First-principles data

| Crystal | Symmetry | Case | Method | Remark | Result | experiment |
|---|---|---|---|---|---|---|
| hexagonal AlCu3CdMg | P63mc | - | PET-OMAD-S (machine-learned potential) | - | bulk modulus 98 GPa | - |
| Ni8Zn | I4/mmm | - | r²SCAN | - | energy of formation 0.0 eV per atom | - |
| triclinic C10H12N2O8Se2 | P-1 | lattice fixed to that of C10H12N2O8S2 | LDA | - | calculated smallest direct gap 3.520 eV | - |
| cubic baria (BaO) | Pm-3m | lattice fixed to that of SrO | HSE06 | - | calculated smallest direct gap 2.963 eV; hole mass (harmonic mean over directions) 0.792 m_e | unstrained BaO (NaCl type, Fm-3m): smallest direct gap 3.98 eV (single crystal, 2 K, direct gap at X point) |
| cubic Pt3Nb | Pm-3m | - | r²SCAN | - | density of states within about 0.2 eV of the Fermi level 1.291 states/eV per atom; mean Fermi velocity 2.614 10⁵ m/s; shear modulus (Hill average) 76.46 GPa; Young's modulus (Hill average) 209.5 GPa; elastic constant C11 361.7 GPa; elastic constant C12 222.5 GPa | - |
| rorisite (CaFCl) | P4/nmm | -1.2% biaxial strain in the (001) plane | r²SCAN | without LO-TO splitting | top optical phonon 356 cm⁻¹ | - |
| AgInSb | I4mm | - | LDA | - | density of states within about 0.2 eV of the Fermi level 0.471 states/eV per atom; mean Fermi velocity 7.981 10⁵ m/s | - |
| Nb15Mo | Cmmm | - | GFN1-xTB (tight binding) | - | volume 19 Å³ per atom | - |
| beta-SrGeP2O8 | - | (001) biaxial strain, ε∥ = +2.4%, ε⊥ = 0 | DD-r2SCANH | - | onset of strong absorption (10 per μm) 9.166 eV; reflectance at 589 nm 4.769 %; refractive index at 589 nm 1.559; extinction coefficient at 589 nm 0.000; refractive index at 193 nm 1.648; extinction coefficient at 193 nm 0.000 | - |
| trigonal PtVS3Se | P3m1 | alternating spin-up and spin-down (0001) planes | HSE06+D3(BJ) | - | calculated band gap 0.0 eV | - |
| monoclinic Pb2Zn2Ba3Ge2 | Cm | lattice fixed to that of Ba3Zn2Sn2Pb2 | BEEF-vdW | - | density of states within about 0.2 eV of the Fermi level 0.233 states/eV per atom | - |
| trigonal Ge3Si2C | P3m1 | -2% isotropic strain within the (10-10) plane | GGA-PBEsol | - | density of states within about 0.4 eV of the Fermi level 0.148 states/eV per atom; energy relative to the unstrained cell 9.524 meV/atom; mean in-plane stress, positive in tension -4.289 GPa | - |